Calculations on the gas-phase reaction Zr(iBu)Cl3 → ZrCl3 + iBu with a collision-limit estimate on ωB97M-V//PBE0-D3(BJ) (remark: not checked against measurements) yield an upper-limit estimate of log10(k∞ / s⁻¹) at T = 200 °C of -11.5, an upper-limit estimate of log10(k∞ / s⁻¹) at T = 300 °C of -6.0 and an upper-limit estimate of log10(k∞ / s⁻¹) at T = 400 °C of -2.2.
With a collision-limit estimate on PBE0-D3(BJ), we obtain for the gas-phase reaction Cr(CO)5(SMe2) → Cr(CO)4(SMe2) + CO (remark: not checked against measurements) an upper-limit estimate of log10(k∞ / s⁻¹) at T = 200 °C of 0.3, an upper-limit estimate of log10(k∞ / s⁻¹) at T = 300 °C of 3.4 and an upper-limit estimate of log10(k∞ / s⁻¹) at T = 400 °C of 5.6.
Calculations on the gas-phase reaction Ta(NEt)F3 → Ta(NEt)F2 + F with a collision-limit estimate on CCSD(T)//PBE0-D3(BJ) (remark: not checked against measurements) yield an upper-limit estimate of log10(k∞ / s⁻¹) at T = 200 °C of -51.2, an upper-limit estimate of log10(k∞ / s⁻¹) at T = 300 °C of -39.3 and an upper-limit estimate of log10(k∞ / s⁻¹) at T = 400 °C of -30.9.
Calculations on the gas-phase reaction YBr2 → YBr + Br with a collision-limit estimate on ωB97M(2)//PBE0-D3(BJ) (remark: not checked against measurements) yield an upper-limit estimate of log10(k∞ / s⁻¹) at T = 200 °C of -31.2, an upper-limit estimate of log10(k∞ / s⁻¹) at T = 300 °C of -23.1 and an upper-limit estimate of log10(k∞ / s⁻¹) at T = 400 °C of -17.5.
With a collision-limit estimate on ωB97M(2)//PBE0-D3(BJ), we obtain for the gas-phase reaction [BaEt2]2 → 2 BaEt2 (remark: not checked against measurements) an upper-limit estimate of log10(k∞ / s⁻¹) at T = 200 °C of -3.9, an upper-limit estimate of log10(k∞ / s⁻¹) at T = 300 °C of 0.2 and an upper-limit estimate of log10(k∞ / s⁻¹) at T = 400 °C of 3.0.
With a collision-limit estimate on ωB97M-V//PBE0-D3(BJ), we obtain for the gas-phase reaction Ni(dmae)2 → Ni(dmae) + dmae (dmae: 2-dimethylaminoethoxo) (remark: not checked against measurements; unsure, as CCSD(T) disagrees; a ground state's spin is unsure) an upper-limit estimate of log10(k∞ / s⁻¹) at T = 200 °C of -25.4, an upper-limit estimate of log10(k∞ / s⁻¹) at T = 300 °C of -17.0 and an upper-limit estimate of log10(k∞ / s⁻¹) at T = 400 °C of -11.2.
Calculations on the gas-phase reaction MgCp(OH) → MgCp + OH with a collision-limit estimate on ωB97M-V//PBE0-D3(BJ) (remark: not checked against measurements) yield an upper-limit estimate of log10(k∞ / s⁻¹) at T = 200 °C of -34.3, an upper-limit estimate of log10(k∞ / s⁻¹) at T = 300 °C of -25.5 and an upper-limit estimate of log10(k∞ / s⁻¹) at T = 400 °C of -19.3.
Calculations on the gas-phase reaction TiMe4 → TiMe3 + Me with a collision-limit estimate on ωB97M(2)//PBE0-D3(BJ) (remark: not checked against measurements) yield an upper-limit estimate of log10(k∞ / s⁻¹) at T = 200 °C of -10.5, an upper-limit estimate of log10(k∞ / s⁻¹) at T = 300 °C of -5.4 and an upper-limit estimate of log10(k∞ / s⁻¹) at T = 400 °C of -1.9.